alpha-Al2O3 (space group R-3c), Y on Al's site next to Zr on Al's site, charge -1, spin 1, about C1 symmetry, nucleus: Al with 6 O at 1.74 to 2.04 Å, 3.31 Å from the atom with the most spin | DD-PBE0 on HSE06 geometries | quadrupole coupling eQVzz/h of ²⁷Al -11.0 MHz | net spin on the atom (in its Voronoi cell) 0.005 electrons
zinc-blende gallium(III) phosphide (space group F-43m), H_i-Mg_Ga pair, charge -1, spin 1/2, about Cs symmetry, nucleus: Ga with 4 P at 2.37 to 2.49 Å, with the most spin | DFT-HSE06 (remark: this charge is never the stable one) | net spin on the atom (in its Voronoi cell) 0.220 electrons | net s spin on the atom (in its PAW sphere) 0.097 electrons | net p spin on the atom (in its PAW sphere) 0.115 electrons | net d spin on the atom (in its PAW sphere) 0.002 electrons
HZO (space group Pc), Y_Zr-Y_Zr pair, ordered phase of the alloy, minimum-energy defect configuration at each q | DFT-HSE06 (remark: not checked against measurements) | lowest principal value of the elastic dipole (positive if it expands the crystal) (charge 0) 11.2 eV | middle principal value of the elastic dipole (positive if it expands the crystal) (charge 0) 27.1 eV | highest principal value of the elastic dipole (positive if it expands the crystal) (charge 0) 31.3 eV
hydroxylated monoclinic HfO2(001) surface (7.6 bridging OH/nm²), C atom (bonded to 2 H, O and C) of intact adsorbed EtOH, surface coverage 0.95 nm⁻² | r2SCAN on r2SCAN+rVV10 geometries | Bader charge of C (ground state) 0.40 e | Bader charge of C (with the core hole, counting its charge) -0.58 e | adsorbate's gain of Bader electrons with the core hole (which overstates the charge transfer) 0.12
amorphous 3:2:1 indium-gallium-zinc oxide, O atom (bonded to 3 In and 1 Zn; 3.88 Å from the defect) at interstitial H (charge +1; as a hydroxyl; nearest metals Ga at 2.5 Å, In at 2.6 Å, Ga at 2.6 Å, In at 2.7 Å and In at 2.8 Å) | DFT-r2SCAN (remark: such values missed their lab check; a learned potential made the glass) | quadrupole coupling C_Q of ¹⁷O 2.72 MHz | field-gradient asymmetry η 0.84
free-standing (110) film of zinc blende ZnO (F-43m) that is 10 cation layers thick, 4.5 × 4.5 × 4.5 Å cell setting, 2×2 lateral supercell, uptake of 6 H2O per 58 Å² of each surface | r2SCAN+rVV10 (remark: not checked against measurements) | change from the bulk in the spacing between cation layers 1 and 2 (counted from the surface, mean of both faces) 15.8 % | change from the bulk in the spacing between cation layers 2 and 3 (counted from the surface, mean of both faces) -5.8 % | change from the bulk in the spacing between cation layers 3 and 4 (counted from the surface, mean of both faces) 2.7 % | change from the bulk in the spacing between cation layers 4 and 5 (counted from the surface, mean of both faces) -1.7 % | change from the bulk in the spacing between cation layers 5 and 6 (counted from the surface, mean of both faces) 1.3 %
bare Ir(100) following fluorine adsorption, 6.8 × 10¹⁴ cm⁻² F added, 1.18 nm^2 surface supercell | r2SCAN+rVV10 (remark: from a provisional projection) | mean ICOHP of the intact back bonds to Ir before the modification (surface Ir bonded to 1 F of the added atoms) -1.62 eV | mean ICOHP of the intact back bonds to Ir after the modification (surface Ir bonded to 1 F of the added atoms) -1.53 eV
amorphous In2O3, In atom (bonded to 6 O at 2.08 to 2.27 Å), defect-free, quenched sample 5 | LAK on r2SCAN geometries (remark: such values missed their lab check, which had only other elements; a learned potential made the glass) | quadrupole coupling C_Q of ¹¹⁵In -187 MHz